Calculated properties

formula	symmetry	case	functional	result
magnesium scandium platinum silicide (MgScPtSi)	P6_3mc, #186	-	revPBE	density of states within about 0.2 eV of the Fermi energy 0.287 states/eV per atom
rhodium phosphide (RhP4)	Immm, #71	-	LDA	density of states within about 0.2 eV of the Fermi energy 0.326 states/eV per atom
intermetallic TiV2	Fd-3m, #227	-	WC	density of states within about 0.2 eV of the Fermi energy 2.724 states/eV per atom
zirconium vanadium nitride (ZrVN2)	R-3m, #166	-	LDA	density of states within about 0.2 eV of the Fermi energy 0.472 states/eV per atom; mean Fermi speed 4.590 10⁵ m/s
scandium(III) nitride	Fm-3m, #225	cell parameters taken from TiN	AM05	density of states within about 0.2 eV of the Fermi energy 0.047 states/eV per atom
intermetallic HfSn2	P6_222, #180	+2.4% equibiaxial strain in (0001)	GGA-PBEsol	density of states within about 0.2 eV of the Fermi energy 0.436 states/eV per atom; average in-plane stress (tensile positive) 4.950 GPa
intermetallic TaNbRu6	P4/mmm, #123	+1.6% equibiaxial strain in (001)	LAK	density of states within about 0.2 eV of the Fermi energy 1.044 states/eV per atom
delta′-LiAl3	Pm-3m, #221	ε_[111] = +1.5%, uniaxial	PBE+D3	density of states within about 0.2 eV of the Fermi energy 0.311 states/eV per atom; mean Fermi speed 11.91 10⁵ m/s; strain energy 0.935 meV/atom; uniaxial normal stress (compression negative) 1.433 GPa
intermetallic BeZn2	Amm2, #38	-0.5% equibiaxial strain in (100)	GGA-PBE	density of states within about 0.2 eV of the Fermi energy 0.193 states/eV per atom; strain energy 0.422 meV/atom; average in-plane stress (tensile positive) -0.854 GPa
Ta2MoRu3Si3	Amm2	-	BLYP	density of states within about 0.2 eV of the Fermi energy 0.767 states/eV per atom
intermetallic RuRhAl2	Fm-3m, #225	-	r²SCAN	density of states within about 0.2 eV of the Fermi energy 0.254 states/eV per atom; mean Fermi speed 8.907 10⁵ m/s; G_VRH 132.0 GPa; Hill-averaged Young's modulus 330.0 GPa; C11 402.8 GPa; C12 128.4 GPa
WAsBr	P-6m2, #187	-	rSCAN	density of states within about 0.2 eV of the Fermi energy 0.690 states/eV per atom